| formula | symmetry | theory | result |
|---|---|---|---|
| RbAgMnSe2 | No. 67 | r2SCAN+rVV10 | zz component of the Mn electric-field-gradient tensor in its principal axis system 3.01 ×10²¹ V/m²; asymmetry parameter η of the Mn EFG tensor 0.13; size of the Mn NMR quadrupolar coupling C_Q 24.0 MHz; highest ν_NQR(Mn) 7.17 MHz; zz component of the Se electric-field-gradient tensor in its principal axis system 6.46 ×10²¹ V/m²; asymmetry parameter η of the Se EFG tensor 0.92 |
| Cs3Sc3NpSe8 | No. 166 | r2SCAN+rVV10 | zz component of the Cs electric-field-gradient tensor in its principal axis system -14.7 ×10²¹ V/m²; asymmetry parameter η of the Cs EFG tensor 0.61; size of the Cs NMR quadrupolar coupling C_Q 1.22 MHz; highest ν_NQR(Cs) 0.251 MHz; zz component of the Sc electric-field-gradient tensor in its principal axis system -0.29 ×10²¹ V/m²; asymmetry parameter η of the Sc EFG tensor 0.48 |